Simulation summary

With HSE06@PBE, we obtain for Ga4Al2P5Sb (Cm, #8) ((010) plane strained biaxially by -1.6%) a theoretical E_gap of 1.32 eV.

Calculations on Ga8P3As2Sb3 (Pm, #6) ((100) plane strained biaxially by -1.2%) with DFT-PBE yield a theoretical E_gap of 0.00 eV.

Calculations on beta-Si3N4 (P63/m) (started as P63/m) with DFT-HSE06 yield a theoretical E_gap of 5.78 eV. When Si3N4 (amorphous) is measured, the band gap is 5.0 eV (298 K).

Calculations on silver cobalt oxide (AgCoO2) (R-3m, #166) with LAK yield a theoretical E_gap of 1.15 eV.

Calculations on Cu2ZnSnS4 (I-42m) with AM05 (remark: doubtful: so small a gap may close between the k-points) yield a theoretical E_gap of 0.08 eV.

Calculations on an isolated sheet of ordered MoSe0.5S1.5 (both in-plane lattice constants changed by -1.6%) with HSE03 yield a theoretical E_gap of 2.19 eV.

Calculations on Ti2MoWSi8 (C222, #21) with DFT-PBE yield a theoretical E_gap of 0.00 eV.

With optB88-vdW, we obtain for InAl2Sb3 (P3m1, #156) a theoretical E_gap of 0.39 eV.